Calculated properties

Q: What does hybrid DFT (HSE06) give for gallium sulfide (Ga<sub>6</sub>S<sub>7</sub>) in P3m1?
A: The atomic volume is 23.4 Å³/atom.